| Crystal | Space group | System | Theory | Remark | Result |
|---|---|---|---|---|---|
| BaZnOTe | P63mc | - | r2SCAN+rVV10 and r2SCAN | - | position of the strongest Raman peak 145 cm^-1; % of total integrated Raman intensity in the dominant peak 33; Raman efficiency of the strongest peak 220 ×10⁻⁹ per cm per sr; Raman scattering efficiency dS/dΩ summed over all modes 680 ×10⁻⁹ per cm per sr; orientationally averaged clamped-ion permittivity 5.53 |
| TaS5 (tantalum sulfide) | P21/m | - | r2SCAN + spin-orbit coupling | The undoped crystal's own electrons and holes change the coefficient by 10 μV/K or more up to 10²¹ per cm³ at 300 K, up to 10²¹ at 600 K and up to 10²¹ at 900 K, and the second set's often at heavier doping and lower temperature too. Those values, of which some even have their sign reversed, hang on the overlap, and on giving electrons and holes the same relaxation time. r2SCAN can close a real gap. HSE06 gives these bands no gap | intrinsic carrier concentration at 300 K 4.3e+21 per cm³; intrinsic carrier concentration at 600 K 4.3e+21 per cm³; intrinsic carrier concentration at 900 K 4.3e+21 per cm³ |
| hcp Zn | - | - | r2SCAN | - | rms displacement of Zn along c at 298 K 0.154 Å; Zn RMS displacement ⊥ c at 298 K 0.091 Å |
| BaMnAs2O8 | C2/m | - | r2SCAN+U | - | phonon cutoff frequency 936 cm^-1; frequency of the highest longitudinal optical (LO) mode at the Γ point 917 cm^-1; mean phonon frequency 401 cm^-1; first-moment Debye temperature 769 K; maximum phonon gap width Δω_max 109 cm^-1; zero-point energy correction 74.5 meV per atom |
| BiPt3O8 | P63mc | at 600 K | r2SCAN | - | wavenumber below which vibrational modes carry 50% of the heat current 49 cm^-1; wavenumber below which vibrational modes carry 90% of the heat current 192 cm^-1 |
| Rb2NaRhF6 | Fm-3m | - | r2SCAN | - | constant-volume specific heat (Cv, 298 K) 0.532 J/(g K) |
| AgCuHgSiS4 | I-4 | - | r2SCAN | - | constant-volume specific heat (Cv, 298 K) 0.338 J/(g K) |
| Hf2N2S | P-3m1 | - | r2SCAN + spin-orbit coupling | - | intrinsic a-axis thermopower at 600 K -339 μV/K; intrinsic a-axis thermopower at 900 K -276 μV/K; intrinsic Seebeck coefficient along the c axis at 600 K 439 μV/K; intrinsic Seebeck coefficient along the c axis at 900 K 290 μV/K |